Calculated properties

rev-vdW-DF2//r2SCAN+rVV10 predicts that the reaction 1/2 H2(g) → H(surface) on H/Cu(111) with 9.1 H atoms nm⁻² adsorbed on the originally clean surface (0.66 nm² slab cell) (remark: r2SCAN+rVV10 missed its lab check) has a mean reaction energy (from zero up to this coverage) of -0.21 eV and a mean reaction energy (from 6.1 per nm² up to this coverage) of -0.20 eV. r2SCAN+rVV10 gives tetrakis(dimethylamido)hafnium adsorbed on a full inhibitor layer of butanethiol (bound by BuSH → C4H9S* + ½ H2; 5.7 per nm²), less one molecule per cell, on clean Ru(0001) (in-plane cell area 1.57 nm²) a shortest distance from the molecule's C to an inhibitor's H of 2.53 Å, a height of the precursor's Hf above the undisturbed layer's top heavy atom of 2.7 Å and a net Bader charge of the adsorbed molecule of 0.02 e. rev-vdW-DF2 gives the reaction EtCpH* → (EtCp)* + H* on Co/Si-terminated CoSi2(110) (EtCpH: 1-ethylcyclopentadiene) (remark: not checked against measurements) a reaction energy (each species adsorbed separately) of 0.28 eV. B2GP-PLYP-D3(BJ)//ωB97X-D3(BJ) gives the gas-phase dissociative ionization e⁻ + GaF3(py) → GaF3 + pyridine⁺ + 2 e⁻ (py: pyridine) (remark: not checked against measurements) a thermochemical threshold energy at 0 K of 10.93 eV. PBE0-D3(BJ)/SMD//B3LYP-D4 gives the Si-N cleavage reaction in the SiN_x wet etch by aqueous H3PO4 (model cluster Si(NHSiH3)(OH)2-NHSiH3) (associative attack at 1 molar etchant, with 3 more water molecules included explicitly) (remark: this method missed its lab check; ωB97M-V's Si-N barriers are far below those from measured etch rates) a Gibbs energy barrier at 25 °C (largest rise from the reactants or any minimum reached first) of 41.2 kJ/mol and a log10 of the Eyring rate per bond in s⁻¹ (25 °C, 1 mol/L of etchant) of 5.6. CCSD(T)//ωB97X-D3(BJ) gives the gas-phase dissociation SnCl2Br → SnCl2 + Br (remark: not checked against measurements) a bond dissociation energy at 0 K of 1.26 eV. optB88-vdW//rev-vdW-DF2 predicts that adsorbed C2H6 on N/Ti-terminated TiN(100) (remark: the same calculation in rev-vdW-DF2 missed its lab check on binding energies) has a harmonic free energy of adsorption at 10 Pa (200 °C) of 0.66 eV, a harmonic free energy of adsorption at 10 Pa (300 °C) of 0.86 eV and a harmonic free energy of adsorption at 10 Pa (400 °C) of 1.05 eV. ωB97M-V/SMD//B3LYP-D4 gives the Si–N bond-breaking reaction between HF and Si(NH2)2-NH in the Si3N4 model ring Si(NH2)2NH(SiH2NH)3 under aqueous conditions (plus 3 explicit H2O, etchant conc. 1 M, proceeding associatively on a path other than the lowest found) (remark: this method missed its lab check; ωB97M-V's Si-N barriers are far below those from measured etch rates) a Gibbs energy barrier at 25 °C (largest rise from the reactants or any minimum reached first) of 68.4 kJ/mol. HSE06 on r2SCAN geometries predicts that an O atom (bonded to 3 Zn; 3.76 Å from the defect) at interstitial H (charge -1; as H on metal; nearest metals Ga at 1.6 Å, Zn at 2.1 Å, In at 2.7 Å, Zn at 3.2 Å and Ga at 3.3 Å) in non-crystalline In–Ga–Zn oxide with [In]:[Ga]:[Zn] = 1:3:6 (remark: such values missed their lab check; a learned potential made the glass; usually not the lowest form at this charge; includes a lasting rearrangement of the glass) has a quadrupole coupling C_Q of ¹⁷O of 3.15 MHz. r²SCAN predicts that interstitial Cl in AuAl2 (Fm-3m) (another low site, Cl next to 2 Al and 2 Au, host Al displaced off the lattice sites, 1.67 Å from the nearest ideal Al site) has a shortest Cl-Al distance of 2.26 Å and a shortest Cl-Au distance of 2.46 Å. r2SCAN+rVV10 gives OH on Se's site in free-standing monolayer 2H-MoSe2 (remark: depends on the cell's size; such values missed their lab check) a transition level above valence band (0/-1) of 1.74 eV, a transition level below conduction band (0/-1) of -0.17 eV and a transition level relative to the vacuum level (0/-1) of -3.84 eV. harmonic transition-state theory on rev-vdW-DF2 gives the reaction BN* → B* + N* on Si-terminated NbSi2(10-12) (remark: this method missed its lab check on barriers; the surface itself rearranges) a log10 of the forward rate constant in s⁻¹ (200 °C) of 3.4, a log10 of the forward rate constant in s⁻¹ (300 °C) of 5.1, a log10 of the forward rate constant in s⁻¹ (400 °C) of 6.3 and a log10 of the backward rate constant in s⁻¹ (300 °C, per site at unit coverages) of 4.4. harmonic transition-state theory on optB88-vdW//rev-vdW-DF2 gives the reaction Ti(N(CH3)2)* → Ti* + N(CH3)2* on Si-terminated TiSi(210) (axes b < c < a) (remark: the same calculation in rev-vdW-DF2 missed its lab check on barriers) a log10 of the forward rate constant in s⁻¹ (200 °C) of 1.5, a log10 of the forward rate constant in s⁻¹ (300 °C) of 3.5, a log10 of the forward rate constant in s⁻¹ (400 °C) of 5.0 and a log10 of the backward rate constant in s⁻¹ (300 °C, per site at unit coverages) of 12.1. r2SCAN molecular dynamics predicts that one impact of a neutral 15 eV Ar atom on F-Si(100)(2×1) with one Si-F bond on each dimer atom (incident along the normal, aimed at a point 0.1 Å from the highest Si atom, on a line that passes 0.59 Å from F 1.5 Å above the top and 0.10 Å from Si at the top, slab at 0 K) (remark: not checked against measurements; one trajectory, not a mean) has a number of the slab's bonds left broken (between the atoms that remain, after relaxing) of 2 and a number of new bonds in the slab (between the atoms that remain, after relaxing) of 2. ωB97X-D3(BJ) predicts that gaseous Se(vinyl)2⁺ (doublet, cation of: divinylselenium) has a Hirshfeld charge on the Se atom of 0.48 e, a Hirshfeld charge on each vinyl ligand of 0.26 e, a Hirshfeld spin population on the Se atom of 0.55 and a Hirshfeld spin population on each vinyl ligand of 0.23. PBEsol gives 3-atom antimony cluster on an unsupported MoS2 monolayer with one out of 16 upper-layer S atoms missing (most stable configuration found, no reaction with the surface) (remark: the same calculation in r2SCAN+rVV10 missed its lab check; a cluster changed between flat and heaped in this method; the flat form isn't level) a binding energy per atom against free atoms (positive if bound) of 2.76 eV. ωB97M-V//r2SCAN+rVV10 predicts that tetrakis(dimethylamido)hafnium adsorbed on a full inhibitor layer of butylphosphonic acid (bound by BuPO3H2 + OH* → PC4H10O3* + H2O; 4.7 per nm²) on amorphous Ta2O5 with 4.7 OH per nm² (1.27 nm² cell) (remark: not checked against measurements; one patch of a glass that a learned potential made; the slab has a lower form) has a molecular adsorption energy (negative if bound) of -0.83 eV. r²SCAN predicts that a Hf atom (bonded to 6 O at 1.99 to 2.36 Å; 2.7 Å into the monoclinic HfO2(001) from the electrode's outer plane) in a stack of m-phase HfO2(001) film between TiN(111) contacts (remark: one small model of the interface) has a Bader charge of Hf (ground state) of 2.53 e and a gain of electrons on the atom with a core hole (in the bands within about 1 eV of the Fermi level) of 0.69. HSE06 predicts that a normal Si-O bond near the amorphous SiO2/amorphous InGaZnO4 interface (model 2) (2.1 Å into the amorphous SiO2 from interface 1, total charge 0, reaction: Si-O + a free H atom → Si• + H-O) (remark: one path at one site in one model; an end point may not be fully relaxed; the path dips below its start; not checked against measurements) has an energy of the initial state relative to the neutral site alone and a free H atom of 0.13 eV. rev-vdW-DF2 predicts that the reaction Mo(cyclo[CCHCHCHCHCH])* → Mo* + cyclo[CCHCHCHCHCH]* on Si-terminated tetragonal MoSi2(112) (remark: this method puts whole depositions too far uphill) has a reaction energy (each species adsorbed separately) of 1.58 eV. r²SCAN gives interstitial-type H defect near the boundary of non-crystalline HfO2 on non-crystalline In3GaZn2O8 (6.3 Å inside a-In3GaZn2O8 from interface 1, coordinated by 1 O (q = +1) or 2 In (q = -1)) (remark: one site in one model; one charge is only metastable; its depth differs with its charge; the same calculation in HSE06 missed its lab check) a transition level above valence band of amorphous In3GaZn2O8 (+1/-1) of 2.26 eV. r²SCAN gives a Zn atom (bonded to 5 O; 2.76 Å from the defect) at interstitial H (charge -1; as a hydroxyl; nearest metals Zn at 2.6 Å, Ga at 2.7 Å, In at 2.7 Å, Zn at 2.8 Å and Ga at 2.8 Å) in amorphous InGaZnO4 (remark: such values missed their lab check; a learned potential made the glass; metals trap two of the electrons, and in HSE06 such forms are almost never as stable as charge +1; the sign means little, as η is near 1) a quadrupole coupling C_Q of ⁶⁷Zn of -14.5 MHz and a field-gradient asymmetry η of 0.98. rev-vdW-DF2 predicts that Br atom transfer from adsorbed SiBr2I2 to the Si-terminated C54-TiSi2(111) surface, leaving SiBrI2* (remark: this method missed its lab check; the path may rise further; only an estimate, as no saddle converged; further bonds break past the saddle) has an activation barrier from the adsorbed reactant of 0.31 eV and an energy of the transition state relative to the gas-phase reactant of -0.37 eV. DD-RSH-CAM gives Ag at an interstitial site in bixbyite In2O3 (No. 206) (remark: a lower state may be missing; this method missed its lab check on levels) a zero phonon line (electron capture at charge +2) of 2.48 eV, a relaxation energy (electron capture at charge +2) of 0.97 eV, a mean phonon energy (electron capture at charge +2) of 60 meV, a lower bound on the Huang Rhys factor (electron capture at charge +2) of 16.2, a classical barrier to nonradiative capture (electron capture at charge +2) of 0.60 eV and an emission peak if radiative (electron capture at charge +2) of 1.52 eV. HSE06 (relaxed in HSE06) predicts that oxygen vacancy in amorphous In–Ga–Zn–O (In:Ga:Zn = 1:4:1) (simulation cell of 174 atoms, sample ID 4) (remark: a learned potential made the glass; not checked against measurements) has a long-range migration barrier from the deepest site (charge +2) of 1.13 eV. r2SCAN+rVV10 predicts that zinc blende ZnO with Ca on 4.17% of the cation sites (stress-free, one quasi-random Zn46Ca2O48 cell) has a mean Bader charge of Zn of 1.28 e, a mean Bader charge of Ca of 1.53 e and a mean Bader charge of O of -1.29 e. LDA gives CdHfO3 in its perovskite form (fully optimized at 0 GPa, space group R3c, pseudocubic axes chosen so that a ≤ b ≤ c) (remark: the same calculation in r2SCAN+rVV10 missed its lab check) a soft-mode frequency along a of 204 cm-1, a soft-mode frequency along b of 204 cm-1, a soft-mode frequency along c of 180 cm-1, a soft-mode share of the ionic permittivity along a of 0.31, a soft-mode share of the ionic permittivity along b of 0.31 and a soft-mode share of the ionic permittivity along c of 0.13. B2GP-PLYP-D3(BJ)//ωB97X-D3(BJ) gives the gas-phase dissociative electron attachment e⁻ + Ga(CH2SiMe3)Cl2 → GaCl2 + CH2SiMe3⁻ (remark: not checked against measurements) a thermochemical threshold energy at 0 K of 2.54 eV. transition-state theory on rev-vdW-DF2//r2SCAN+rVV10 predicts that the reaction Ru(tmm)(CO)3 → Ru(tmm)(CO)2* + CO (Ru(tmm)(CO)3 = tricarbonyl(trimethylenemethane)ruthenium) on amorphous SiO2 with a surface F density of 4.1 nm⁻² (cell footprint 1.45 nm², gas pressure set to 10 Pa) (remark: this method missed its lab check on sticking probabilities; a lower path may exist; one patch of a glass that a learned potential made; the slab has a lower form) has a log10 of the net rate per site in s⁻¹, ignoring competing reactions (150 °C) of -18.1, a log10 of the net rate per site in s⁻¹, ignoring competing reactions (250 °C) of -14.6, a log10 of the net rate per site in s⁻¹, ignoring competing reactions (350 °C) of -12.2 and a log10 of the net rate per site in s⁻¹, ignoring competing reactions (450 °C) of -10.4. PBEsol ΔSCF on r2SCAN+rVV10 geometries predicts that a surface O atom (bonded to 2 Hf, and to Al of the adsorbate; 0.1 Å above the adsorbate-free surface's top heavy atom; O-Hf 1.98 to 2.45 Å, O-adsorbate Al 1.78 Å) beside reacted AlMe3 (split into C2H6Al (on Hf and O) and CH3 (on Hf)) on clean monoclinic HfO2(001) surface (surface coverage 0.95 nm⁻²) (remark: its lab check passed, but had no case like this; the surface is metastable, as it has a lower form; other products may be lower) has a core-level O 1s binding energy (from the vacuum level of the adsorbate-free surface, calibrated to one measured line) of 535.77 eV and a core-level O 1s binding-energy shift (relative to the substrate's own line) of -0.41 eV. B2GP-PLYP-D3(BJ)//ωB97X-D3(BJ) gives the gas-phase dissociation InCl3(py) → InCl2(py) + Cl (py: pyridine) (remark: not checked against measurements) a bond dissociation energy at 0 K of 4.00 eV. r²SCAN predicts that a free-standing 0.73 nm thick (111) film of Mo (Im-3m) (8 atomic layers, with 5.8 H atoms/nm² adsorbed in an ordered layer on the top face) has a density of states at the Fermi level (per atom of the conductor) of 0.751 states/(eV atom).